Q³ α-cristobalite SiO2(101) surface (4.9 SiOH nm⁻²), band of the bend of OH bonded to Si (the highest in wavenumber of 3 such; one mode per cell) at the reacting site before the step Zr-O-H* + HfCl4 → Zr-O-HfCl3* + HCl (earlier: ZrCl4 binds at O-H and loses Cl as HCl, then H2O replaces the grafted group's Cl with OH, releasing HCl (three times)), A_cell = 1.6 nm² by r2SCAN+rVV10 (remark: such values missed their lab check in r2SCAN+rVV10) -> harmonic frequency 1086 cm^-1, harmonic band position after H → D exchange 809 cm^-1
H-saturated Si(100)-2×1 (two H per dimer, one on each Si), band of the antisymmetric deformation of CH3 bonded to C (2 modes per cell) at the reacting site after the step Si-H* + Ru(EtCp)(dmpd) → Si-Ru(EtCp)* + Hdmpd (dmpd = 2,4-dimethylpentadienyl), A_cell = 1.2 nm² by r2SCAN+rVV10 (remark: the product may have lower forms) -> harmonic freq. (intensity-weighted avg.) 1478 cm^-1, harmonic band position after H → D exchange 1063 cm^-1
clean monoclinic HfO2(-111) surface, band of the antisymmetric N-C stretch of CH3 bonded to N (mixed with the rock of CH3 bonded to N; the higher in wavenumber of 2 such; one mode per cell) at the reacting site after the step SiMe2(NMe2)2 → SiMe2(NMe2)* + NMe2*, A_cell = 1.3 nm² by rev-vdW-DF2 (remark: such values missed their lab check in r2SCAN+rVV10; the product may have lower forms) -> harmonic frequency 1131 cm^-1
hydroxylated α-Al2O3(0001), with 15.3 bridging OH per nm², band of the rock of CH3 bonded to C (mixed with the C-C stretch of CH3 bonded to C; 2 modes per cell) at the reacting site after the step O-H* + Ru(EtCp)2 → O-Ru(EtCp)* + EtCpH, 1.4 nm² cell by r2SCAN+rVV10 (remark: such values missed their lab check in r2SCAN+rVV10; the product may have lower forms) -> harmonic freq. (intensity-weighted avg.) 1083 cm^-1, harmonic band position after H → D exchange 889 cm^-1
β-Si3N4(0001) with 6.0 NH2 and 6.0 NH per nm², band of the antisymmetric N-H stretch of NH2 bonded to Mo (mixed with the antisymmetric N-H stretch of weakly hydrogen-bonded NH2 bonded to Si; one mode per cell) at the reacting site after the step N-MoF5* + NH3 → N-MoF4(NH2)* + HF (earlier: MoF6 binds at N-H and loses F as HF; one surface proton had also moved), 1.5 nm² cell by rev-vdW-DF2 (remark: such values missed their lab check in r2SCAN+rVV10; the product may have lower forms) -> harmonic frequency 3507 cm^-1
Ru(0001), with a quarter layer of O in hcp hollows (2×2), band of the torsion of CH3 bonded to N (mixed with the symmetric Ru-N stretch of N bonded to two C and two Ru; motion of the slab's own bonds; one mode per cell) at the reacting site after the step SiMe3(NMe2) → SiMe3* + NMe2*, A_cell = 1.0 nm² by r2SCAN+rVV10 (remark: such values missed their lab check in r2SCAN+rVV10; the product may have lower forms) -> harmonic frequency 350 cm^-1, harmonic band position after H → D exchange 316 cm^-1
(10-10) surface of AlN with one NH2 group bonded to each outermost aluminum and one hydrogen atom to each outermost nitrogen, band of the rock of NH2 bonded to Al (6 modes per cell) at the reacting site before the step N-H* + MoO2Cl2 → N-MoO2Cl* + HCl, A_cell = 0.9 nm² by r2SCAN+rVV10 -> harmonic freq. (intensity-weighted avg.) 730 cm^-1, harmonic band position after H → D exchange 545 cm^-1
amorphous InGaZnO4 with 6.9 OH per nm², band of the bend of OH bonded to Ga (one mode per cell) at the reacting site before the step O-H* + O-Si(SiCl3)Cl2* → (O)2Si(SiCl3)Cl* + HCl (earlier: Si2Cl6 binds at O-H and loses Cl as HCl; SiCl3 = trichlorosilyl), 1.2 nm² cell by DFT-PBEsol (remark: such values missed their lab check in r2SCAN+rVV10; one small patch, and a learned potential made the glass) -> harmonic frequency 835 cm^-1
wurtzite GaN (space group P63mc, no. 186), Si-F pair (Si_Ga–F_i), charge 0, Cs symmetry, local vibrational mode: the highest of 10 found about its light atoms by DFT-r2SCAN (remark: further local modes may be missing) -> harmonic vibrational frequency 844 cm^-1, ν̃_harm (¹⁴N → ¹⁵N at an N 1.84 Å from the defect Si) 821 cm^-1